{"compound": "zinc-blende AlAs", "space_group": "F-43m", "system": "Sb on As's site, neutral", "method": "DFT-HSE06", "direction-independent on-site spring constant k of antimony [eV/Å²]": 11.4}
{"compound": "an O vacancy with added N near the interface of amorphous Al2O3 on bixbyite In2O3(001)", "system": "0.1 Å into the amorphous Al2O3 from interface 1", "method": "DFT-HSE06", "remark": "one site in one model; this method missed its lab check", "14N isotropic hyperfine interaction at the main spin-bearing atom, charge state +2 [MHz]": 24.5}